Calculated properties

formula; space group; case; method; remark; result
CdCa3O4; I4/mmm; O vacancy defect; the study of a defect in HSE06 (with r²SCAN+rVV10's lattice and size correction); -; "distance of the anion vacancy's deepest level from a band edge, by HSE06 1.59 eV; defect's donor level by HSE06, below the conduction-band bottom 1.05 eV"
MgLaNaTeO6; P21; O vacancy defect; the study of a defect in HSE06 (with r²SCAN's lattice and size correction); -; distance of the anion vacancy's deepest level from a band edge, by HSE06 2.08 eV
NbNa2SbO6; R-3; O vacancy defect; the study of a defect in HSE06 (with r²SCAN's lattice and size correction); -; "distance of the anion vacancy's deepest level from a band edge, by HSE06 1.90 eV; defect's donor level by HSE06, below the conduction-band bottom 1.90 eV"
Hg2AsCl; Pmma; Cl vacancy; a hydrogen-like model (on r²SCAN+rVV10's band mass); a hydrogen-like estimate; "distance of the anion vacancy's deepest level from a band edge, by HSE06 0.01 eV; defect's donor level by HSE06, below the conduction-band bottom 0.01 eV"